DFT results

Compound, Space group, Case, Theory, Result
Ba2BiTaO6, R-3, "Lu substituting for Bi, 1 in 4", r²SCAN, unit cell dimension a 6.044 Å; lattice constant c 14.69 Å; mean distance between the dopant and its 6 nearest neighbours 2.240 Å; ΔV/V (per-atom volumes) -1.804 %
AcCoOsO6 (actinium cobalt osmium oxide), P312, -, r²SCAN, unit cell dimension a 5.084 Å; lattice constant c 5.322 Å
SrAg6F8, R-3, "Br substituting for F (7-fold site), 1 in 16", PBEsol, unit cell dimension a 9.167 Å; lattice constant c 9.826 Å; mean distance between the dopant and its 7 nearest neighbours 2.778 Å; ΔV/V (per-atom volumes) 4.093 %
ZrIr3B4 (zirconium iridium boride), P63/m, "hafnium replacing zirconium (Hf_{Zr}), 16.7% Hf-doped", r²SCAN, unit cell dimension a 7.582 Å; lattice constant c 3.526 Å; mean distance between the dopant and its 18 nearest neighbours 2.787 Å; ΔV/V (per-atom volumes) -0.203 %
BaAuAl6 intermetallic, P4/mmm, -, r²SCAN, unit cell dimension a 4.457 Å; lattice constant c 8.531 Å
spinel ZnGa2O4, Fd-3m, "Ir substituting for Zn, 1 in 4", r²SCAN, unit cell dimension a 8.396 Å; mean distance between the dopant and its 4 nearest neighbours 2.097 Å; ΔV/V (per-atom volumes) 2.478 %
MgCoPd6 intermetallic, P4/mmm, -, PBEsol, unit cell dimension a 3.843 Å; lattice constant c 7.748 Å
Bi2GeTe4, R-3m, "gold replacing germanium (Au_{Ge}), 1 out of 4", r²SCAN+rVV10, unit cell dimension a 4.321 Å; lattice constant c 41.38 Å; mean distance between the dopant and its 6 nearest neighbours 2.951 Å; ΔV/V (per-atom volumes) -2.018 %
chalcopyrite AlCuSe2, -, "mercury replacing aluminum (Hg_{Al}), 1 out of 8", r²SCAN, unit cell dimension a 5.601 Å; lattice constant c 11.21 Å; mean distance between the dopant and its 4 nearest neighbours 2.624 Å; ΔV/V (per-atom volumes) 1.697 %
AsNi2Se2, P63/mmc, -, r²SCAN+D3(BJ), unit cell dimension a 3.591 Å; lattice constant c 14.74 Å; density ρ 7.068 g/cc; nearest-neighbor distance averaged over all atoms 2.373 Å; avg. interlayer spacing 7.370 Å
Pd2Ni intermetallic, C2/m, "silver replacing palladium (Ag_{Pd}) (12-fold site), 1 out of 24", PBEsol, unit cell dimension a 10.18 Å; b-axis length 2.717 Å; lattice constant c 6.076 Å; mean distance between the dopant and its 12 nearest neighbours 2.719 Å; ΔV/V (per-atom volumes) 0.370 %
Co23B6 (cobalt boride), Fm-3m, "silicon replacing cobalt (Si_{Co}) (next to 3 B), 1 out of 23", r²SCAN, unit cell dimension a 10.38 Å; mean distance between the dopant and its 3 nearest neighbours 2.145 Å; ΔV/V (per-atom volumes) 0.318 %
PPd4Sb3Sr2, P-4m2, "arsenic replacing phosphorus (As_{P}), 1 out of 4", r²SCAN, unit cell dimension a 4.612 Å; lattice constant c 10.51 Å; mean distance between the dopant and its 4 nearest neighbours 2.714 Å; ΔV/V (per-atom volumes) 0.438 %
CSi3, R3, -, r²SCAN, unit cell dimension a 5.963 Å; lattice constant c 17.17 Å
NiIn3, P42/mnm, "Cd substituting for In (6-fold site), 1 in 24", r²SCAN, unit cell dimension a 6.824 Å; lattice constant c 7.213 Å; mean distance between the dopant and its 2 nearest neighbours 2.647 Å; ΔV/V (per-atom volumes) -0.562 %
Fe6Pt2PdNi intermetallic, P4mm, "gallium replacing platinum (Ga_{Pt}) (site 2 of 2), 12.5% Ga-doped", r²SCAN, unit cell dimension a 2.704 Å; lattice constant c 17.75 Å; mean distance between the dopant and its 12 nearest neighbours 2.689 Å; ΔV/V (per-atom volumes) -0.409 %